DFT results

WC+SOC gives HfAl₅ in Cmmm (-1% [001] uniaxial strain) an electronic density of states near the Fermi level (within about 0.2 eV) of 0.519 states/eV per atom. HSE06 gives CsRb₂KH₄ in Cmmm a calculated minimum direct band gap of 3.615 eV. LAK predicts that IrAg₂Co₃ in P2/m (remark: doubtful: it includes the strain energy of another functional's geometry) has a formation energy from the elements of 0.3 eV per atom. HISS+SOC gives Hf₃Zr in P-6m2 an average volume per atom of 23 Å³/atom. HSE06 predicts that Sc6Bi3TeSe2 in C2/m has an electronic density of states near the Fermi level (within about 0.4 eV) of 0.423 states/eV per atom. r²SCAN gives ZrIrSb in F-43m (on the lattice of ZrIrBi) an average nearest-neighbor distance of 2.792 Å and a mean bond length between the Sb site and its 4 nearest neighbours of 2.792 Å. r²SCAN gives InGa₂As₃ in Pmm2 (remark: without LO-TO splitting) a highest-frequency Γ mode without LO–TO splitting of 263 cm-1. LDA gives Ta₄NbVC₃ in P3m1 (remark: doubtful: the k-mesh, or the interpolation on it, may be too coarse) an electronic density of states near the Fermi level (within about 0.2 eV) of 0.312 states/eV per atom. r²SCAN gives CaMnS₂O₈ in C2/m a largest on-site spin moment of 4.388 μ_B. HSE06 gives L12 Pt3Sn in Pm-3m a lowest Γ-point phonon frequency excluding acoustic modes (imaginary reported as negative) of 94.67 cm-1. HSE06 predicts that NaAlSbH in R3m has a calculated minimum direct band gap of 2.823 eV. r²SCAN gives ZnIn2SnO6 in R3 a static k value of 13.